First-principles data

crystal	symmetry	case	method	E_form (mid-gap Fermi level, growth conditions favoring the defect) [eV]	formation energy of the interstitial with the Fermi level at midgap, referenced to the pure element [eV]
stannite-type Cu2HgSnTe4	-	interstitial sodium	the study of a defect (r²SCAN, against HSE06's band edges)	0.71	-0.89
bixbyite In2O3	#206	indium self-interstitial	the study of a defect (r²SCAN, against HSE06's band edges)	-0.09	-0.12